Crystal	Symmetry	Case	Method	Remark	Result
InGa3N4	R3m, no. 160	-	TPSS	doubtful: it includes the strain energy of another functional's geometry	heat of formation -0.29 eV atom⁻¹
BiBr3	C2/m, no. 12	-0.5% (001) biaxial strain	HISS	-	calculated band gap Eg 3.75 eV
Mg6Al2N	Fm-3m	on the lattice of Mg6Ga2N	DFT-PBEsol	-	electrical resistivity at 300 K 11.7 uOhm cm
ZnGa2SiAs2P2	Fmm2, no. 42	-	r²SCAN+D4	-	calculated band gap Eg 1.51 eV
zincblende ZnS	F-43m, no. 216	+1.6% biaxial (110) strain at constant perpendicular cell length	Stillinger-Weber (force field)	-	frequency of the lowest Γ-point optical mode (negative values denote imaginary frequencies) 458.8 cm⁻¹
WS3	P2_1/c, no. 14	-	DFT-PBEsol	-	volume 24.1 Å³/atom
IrPt3Si8	Pm-3m, no. 221	-	DFT-r2SCAN	-	density of electronic states g(E) within roughly 0.4 eV on either side of the Fermi level 0.134 states/eV per atom
CuF3	C2/m, no. 12	-1.6% (001) biaxial strain	HSE06+D3(BJ)	without LO-TO splitting	highest Γ-point phonon frequency 537 cm⁻¹
Ca5As5P3	Cm, no. 8	-	DFT-PBEsol	doubtful	mean clamped-ion dielectric constant 11.31; n_avg (long-wavelength limit, mean over directions) 3.363
CuAl4InO8	R3m, no. 160	-	DFT-r2SCAN	-	frequency of the lowest Γ-point optical mode (negative values denote imaginary frequencies) 86.30 cm⁻¹
CdHg3Te2Se2	C2, no. 5	-	DFT-PBEsol	-	volume 31.4 Å³/atom
Rb2TeO3	P321, no. 150	+1.5% (0001) biaxial strain	DFT-PBEsol	without LO-TO splitting	highest Γ-point phonon frequency 739 cm⁻¹
HfMo5Ge2	P-4m2	-	DFT-r2SCAN	-	heat of formation -0.21 eV atom⁻¹
BaCdOSe	P63mc	-	DFT-r2SCAN	-	calculated band gap Eg 2.10 eV
ScYAlN3	P-3m1, no. 164	-	DFT-PBEsol	-	frequency of the lowest Γ-point optical mode (negative values denote imaginary frequencies) 83.23 cm⁻¹; average κL at 300 K 7.319 W m⁻¹ K⁻¹; in-plane (⊥ c) lattice thermal conductivity at 300 K 7.702 W m⁻¹ K⁻¹; c-axis component of the lattice thermal conductivity tensor at 300 K 6.553 W m⁻¹ K⁻¹; mean κ_lat of the monoisotopic crystal at T = 300 K 7.320 W m⁻¹ K⁻¹
Al4CO4	Cmc2_1, no. 36	uniaxial strain ∥ [001]: +0.75%	DFT-HSE06	-	calculated lowest direct bandgap 5.267 eV; E_strained − E_unstrained 0.365 meV/atom; applied uniaxial stress (σ > 0 for tension) 1.264 GPa